* 2H-GaSb, (0001) in-plane biaxial strain of +1%: DFT-PBEsol energy relative to the unstrained cell 1.879 meV/atom, mean in-plane stress, positive in tension 1.106 GPa
* PbCsCl3 in Pm-3m, in the CsPbBr3 lattice: DFT-PBE shear modulus (Hill average) 6.92 GPa, Young's modulus (Hill average) 17.08 GPa, elastic constant C11 24.44 GPa, elastic constant C12 3.82 GPa, elastic constant C44 5.28 GPa [measured: unstrained PbCsCl3 (cubic perovskite, Pm-3m): shear modulus 5.67 GPa (323 K, Hill average of single-crystal constants, pulse ultrasonic elastic constants)]